Formula	Functional	Remark	Surface-diffusion hop rate per path, second-lowest-barrier direction, 25 °C [s⁻¹]	Surface-diffusion hop rate per path, second-lowest-barrier direction, 100 °C [s⁻¹]	Surface-diffusion hop rate per path, second-lowest-barrier direction, 250 °C [s⁻¹]	Surface-diffusion hop rate per path, second-lowest-barrier direction, 400 °C [s⁻¹]
boron adatom on tungsten (211)	transition-state theory on PBEsol	the same calculation in r2SCAN+rVV10 missed its lab check on barriers; the saddle lies beneath the surface; the prefactor is assumed, and may be tenfold off	5.9e-14	1.1e-08	0.012	28